Calculated properties

According to r2SCAN+SOC, v_Nb (q = 0) in Mo6WNb (P4/mmm) (32-atom cell) has a density of electronic states g(E) within roughly 0.4 eV on either side of the Fermi level of 0.572 states/eV per atom. According to r²SCAN, v_Ni (q = 0) (11-fold site) in Ni5Ta2 (C2/c) (28-atom cell) has a density of electronic states g(E) within roughly 0.4 eV on either side of the Fermi level of 0.819 states/eV per atom. According to WC, Ba3Ru2BiO9 (P-3m1) has a density of electronic states g(E) within roughly 0.4 eV on either side of the Fermi level of 0.582 states/eV per atom. At the HSE level, Co_Pt (next to 3 In and 9 Pt) in InPt5 (P-62m) (3.33% Co) shows a density of electronic states g(E) within roughly 0.4 eV on either side of the Fermi level of 0.552 states/eV per atom, a spin polarization ratio near the Fermi energy of -16.05 %, a net μ_spin per cell of 7.672 μB and a highest spin moment of any atom of 2.530 μB. At the rMS-RPBEl level, a neutral Zr-on-V antisite (next to 8 Si, 2 Ti and 2 V) in ZrTi3V2Si6 (Pm) (24-atom cell) shows a density of electronic states g(E) within roughly 0.4 eV on either side of the Fermi level of 0.592 states/eV per atom. According to r2SCAN+rVV10, AlNbCN (P3m1) has a density of electronic states g(E) within roughly 0.4 eV on either side of the Fermi level of 0.157 states/eV per atom. At the HSE level, Cd_Zn in AlZn2PtY4 (R-3m) (1 in 8) shows a density of electronic states g(E) within roughly 0.4 eV on either side of the Fermi level of 0.436 states/eV per atom. At the GGA-PBEsol level, BaLaAl2Ge2 (P-3m1) shows a density of electronic states g(E) within roughly 0.4 eV on either side of the Fermi level of 0.459 states/eV per atom.